Simulation summary

Compound & Space group & Case & Method & Remark & Result \\
\hline
GB diffusion of Pt in the Σ5 (310)[001] symmetric tilt GB of fcc Cu & - & - & RPBE & the same calculation in r2SCAN missed its lab check & E$_a$ along [001], with any defect formation energy included 1.07 eV; E$_a$ along [1$\bar{3}$0], with any defect formation energy included 1.21 eV; minimum activation energy over directions, referenced to bulk diffusion -0.98 eV; activation enthalpy of s·δ·D$_{gb}$ relative to volume diffusion, lowest-energy direction -1.18 eV \\
α-cristobalite SiO2(101) with 4.9 single silanols per nm² & - & surface O atom (bonded to Si, and to Zr of the adsorbate; 0.4 Å below the adsorbate-free surface's top heavy atom) beside the adsorbed product of the step Zr-O-H* + HfCl4 → Zr-O-HfCl3* + HCl (earlier: ZrCl4 binds at O-H and loses Cl as HCl, then H2O replaces the grafted group's Cl with OH, releasing HCl (three times)), coverage 0.61 per nm² & PBEsol ΔSCF on r2SCAN+rVV10 geometries & its lab check passed, but had no case like this; the product may have lower forms & E$_B$(O 1s) (adsorbate-free surface E$_{vac}$ = 0, calibrated to one experimental line) 537.30 eV; XPS chemical shift of O 1s from the substrate component -0.64 eV \\
amorphous In2O3 & - & - & r2SCAN meta-GGA & a learned potential made the glass & fraction of O atoms with coordination number 3 34 %; fraction of O atoms with coordination number 4 65 %; fraction of O atoms with coordination number 5 1 % \\
low-density amorphous structure of InGaZnO$_4$ at 5.24 grams per cubic centimetre & - & O atom (bonded to 1 In, 1 Ga and 1 Zn at 1.87 to 2.04 Å), pristine structure from quench run 3 & r2SCAN meta-GGA & such values missed their lab check; a learned potential made the glass & ¹⁷O C_Q 5.27 MHz; EFG asymmetry parameter η 0.40 \\
self-trapped holes (a peroxide at charge +2) in amorphous Ga-Zn oxide (Ga:Zn = 2:1) & - & on atoms within a few Å of an O site at the top of the valence band, originally bonded to Ga at 1.86 Å, Zn at 1.88 Å, Zn at 2.00 Å & HSE06 hybrid DFT & a learned potential made the glass; not checked against measurements, and a related check on crystals missed; one site in one model; includes a lasting rearrangement of the glass & charge-state transition level (+2/0) under the CBM 2.36 eV; charge-state transition level (+2/0) referenced to the VBM 0.53 eV \\
reaction Ti(N(CH3)2)3(Cp)* + H* → Ti(N(CH3)2)2(Cp)* + HN(CH3)2* on Si-terminated C54-TiSi2(111) & - & - & RPBE//rev-vdW-DF2 & this method puts whole depositions too far uphill & energy change of the surface reaction, each species adsorbed on its own -0.41 eV \\
perovskite cell of 8 BaTiO$_3$ units with 5 of its barium atoms replaced by calcium & - & one quasi-random cell, stress-free, space group Pmm2, pseudocubic axes a ≤ b ≤ c, single domain at 0 K and fixed strain & GGA-PBEsol & the same calculation in r2SCAN+rVV10 missed its lab check; the perovskite cell's tilts and polarity may come from its cation order; the cell is polar, so this may be a frozen ferroelectric's response & directionally averaged static relative permittivity ε$_r$ 118; ε$_a$(0) 171; static permittivity in the b direction 152; total (ionic + electronic) dielectric constant in the c direction 29.5 \\
amorphous AlN network & - & one He atom & PBE0-D3(BJ) on r2SCAN+rVV10 geometries & not checked against measurements; a learned potential made the glass & solution energy at the most stable site (relative to the free gas, negative if bound, median of 5 cells) 0.50 eV \\
amorphous In-Ga-Zn oxide (In:Ga:Zn = 1:3:2) & - & H atom (of a hydroxyl; nearest O at 0.981 and 1.69 Å; its O has Zn at 1.91 Å (which has 5 O), In at 2.10 Å (5 O)) at interstitial H (charge -1; as a hydroxyl; nearest metals Zn at 2.4 Å, In at 2.7 Å, Ga at 2.7 Å, Zn at 2.7 Å and In at 2.8 Å) & LAK on r2SCAN geometries & such values missed their lab check, which had only other elements; a learned potential made the glass; metals trap two of the electrons, and in HSE06 such forms are almost never as stable as charge +1; includes a lasting rearrangement of the glass & ²H QCC (C_Q) 0.233 MHz; EFG asymmetry parameter η 0.07 \\
amorphous Si$_3$N$_4$ with 4.3×10¹⁴ cm⁻² NH$_2$ and 4.3×10¹⁴ cm⁻² NH & - & reaction N-H* + MoO2Br2 → N-MoO2Br* + HBr at a full inhibitor layer of acetic acid (bound by AcOH + NH2* → C2H3O2* + NH3; 4.3 per nm²), less one molecule per cell,, 1.16 nm² surface unit cell, gas-phase pressure of 10 Pa & transition-state theory on r2SCAN+rVV10 & not checked against measurements; its edge-sharing tetrahedra may be unusually reactive; one patch of a glass that a learned potential made; the slab has a lower form; with estimated vibrations & log10 of net reaction events per site per second at 250 °C, disregarding competing reactions 0.1; log10 of net reaction events per site per second at 400 °C, disregarding competing reactions -0.1; log10 of net reaction events per site per second at 550 °C, disregarding competing reactions -0.2 \\
C diffusion along the Σ5 (001) twist grain boundary in fcc Rh & - & - & r2SCAN meta-GGA & this method missed its lab check & excess energy of C on a substitutional site over the most favorable C configuration there 1.04 eV; relative stability of the C interstitial (energy above the lowest-energy C state there) 0.00 eV \\
gaseous Al(acac)3 & - & name: tris(acetylacetonato)aluminium & ωB97M-V without VV10//ωB97X-D3(BJ) & not checked against measurements & static isotropic electronic polarizability α$_{iso}$ 34.0 Å^3 \\
RuH adsorbate on Ru(0001) & - & - & RPBE//rev-vdW-DF2 & the same calculation in rev-vdW-DF2 missed its lab check & formation energy from bulk Ru and gaseous H$_2$ 0.97 eV \\
CoCp(CO) adsorbed on Co/Si-terminated CoSi2(110) & - & - & rev-vdW-DF2 & - & net adsorbate charge (Bader partitioning of the electron density) -0.20 e; adsorption-induced work function change at a coverage of one adsorbate per 1.21 nm² -0.61 eV; upper end of the adsorbate's harmonic vibrational spectrum 3161 1/cm \\
amorphous multicomponent oxide with In, Ga and Zn cations in a mole ratio of 3:1:1 & - & O atom (neighbours In at 2.04 Å (which has 5 O), In at 2.11 Å (5 O), In at 2.15 Å (6 O); 2.53 Å from the defect) at an O vacancy holding two H (charge 0; as two H on metals; the missing O was bonded to 3 In and 1 Ga; nearest metals Ga at 1.8 Å, In at 2.3 Å, In at 2.7 Å, In at 2.7 Å and In at 3.4 Å) & HSE06 on r2SCAN geometries & such values missed their lab check; a learned potential made the glass & ¹⁷O C_Q 5.98 MHz; EFG asymmetry parameter η 0.35 \\
isolated neutral Br–Ru atom pair & - & classical trajectories on the repulsive branch of the lowest potential curve found, at the stated c.m. energy & scalar-relativistic PBE0 & not checked against measurements & momentum-transfer cross section at 100 eV 4.55 Å²; momentum-transfer cross section at 300 eV 2.95 Å²; momentum-transfer cross section at 1000 eV 1.61 Å²; momentum-transfer cross section at 3000 eV 0.843 Å² \\
single Nb adatom on a free-standing pristine 1T-TiS$_2$ monolayer & - & - & rev-vdW-DF2 on r2SCAN+rVV10 geometries & the same calculation in r2SCAN+rVV10 missed its lab check & saddle-point energy for passing through, measured from the free-atom limit -5.23 eV \\
zinc-blende Ge$_{0.5}$Si$_{0.5}$ & - & La substitutional on Ge (La$_{Ge}$), ordered supercell, defect charge -1, La displaced from the lattice site, akin to a vacancy–interstitial complex, defect density 1e20 cm^-3, excluding scattering by free carriers & PBEsol (partly with r2SCAN force constants) + T-matrix and Boltzmann transport & the same calculation in r2SCAN missed its lab check on dopants that give free carriers; from a small supercell, whose images affect the defect strongly; the real, disordered material conducts heat much less well; rough, as an atom is too loosely held to be harmonic & lattice thermal conductivity (T = 300 K, boundary mean free path Λ$_b$ = 20 nm) 5.33 W m-1 K-1; lattice thermal conductivity (T = 300 K, boundary mean free path Λ$_b$ = 100 nm) 8.25 W m-1 K-1; lattice thermal conductivity (T = 300 K, boundary mean free path Λ$_b$ = 1000 nm) 11.0 W m-1 K-1 \\
bare Au(111) & - & ordered monolayer of the thiol C7H8S (R-SH → RS* + ½ H2, R = benzyl), 3.92 molecules per nm², 2 per cell & r2SCAN+rVV10 on rev-vdW-DF2 geometries & this kind of calculation missed its lab check; without the metal adatoms that real thiolates bind; such changes were mostly too negative; without the herringbone reconstruction & change in work function after coating (Δφ) -1.17 eV \\
amorphous multicomponent oxide with In, Ga and Zn cations in a mole ratio of 1:4:1 & - & Ga atom (neighbours O at 1.83, 1.84, 1.88 and 1.92 Å; nearest metal Ga at 3.10 Å; 4.45 Å from the defect) at an O vacancy holding one H (charge 0; as H on metal; the missing O was bonded to 2 Ga and 1 Zn; nearest metals Ga at 1.8 Å, Ga at 2.0 Å, Zn at 2.1 Å, Ga at 2.9 Å and Ga at 3.6 Å) & LAK on r2SCAN geometries & a learned potential made the glass; it may ionize in a larger cell; this form is never the stable one in HSE06 & s-like net spin within the atom's PAW radius 0.009 electrons; on-site p spin magnetisation within the PAW radius 0.006 electrons; d-orbital spin population in the atom's PAW sphere 0.001 electrons \\
isolated neutral Y–Ba atom pair & - & lowest state found, head-on (180° c.m. scattering), c.m. energies & scalar-relativistic Hartree-Fock & not checked against measurements & closest-approach distance at 1 eV 2.703 Å; closest-approach distance at 3 eV 2.382 Å; closest-approach distance at 10 eV 1.993 Å; closest-approach distance at 30 eV 1.653 Å; closest-approach distance at 100 eV 1.295 Å; closest-approach distance at 300 eV 0.987 Å \\
hexagonal NbSi$_2$ (niobium disilicide) & P6$_2$22 & freestanding 0.37-nm-thick (10$\bar{1}$0)-oriented thin film, 5-layer slab, Si-terminated on both sides, outermost Si–Si interlayer spacing 0.66 Å before relaxation, transport along [1$\bar{2}$10] at 300 K & PBEsol on rescaled r2SCAN geometries & not checked against measurements & ballistic conductance divided by width (G$_b$/W) 3.18 G₀/nm; Sharvin conductance per unit cross section G$_{Sh}$/A 0.670 ×10¹⁵ S/m²; per-area ballistic conductance ratio (G/A)/(G/A)_bulk 1.86; electrical conductivity normalized to the bulk value for the same constant relaxation time 2.44 \\
HCl/Cl-covered GaN(0001), 3 Cl per 4 top Ga & - & intact molecule, surface coverage 0.95 nm^-2 & HSE06-D3//r2SCAN+rVV10 & not checked against measurements; the slab has an unscreened polarization field & adsorption energy, negative when adsorption is favourable -0.22 eV \\
gas-phase reaction Sn(NMe2)3(OH) → Sn(NMe2)3 + OH & - & - & PBE0-D3(BJ) & - & Sn-O bond length to the leaving ligand in the reactant 1.973 Å; total Wiberg-Mayer bond order to the leaving ligand 0.71; relaxed force constant of the breaking bond 308 N/m; net Bader charge on the leaving group in the reactant -0.65 e; vertical bond dissociation energy, electronic energy only 390 kJ/mol \\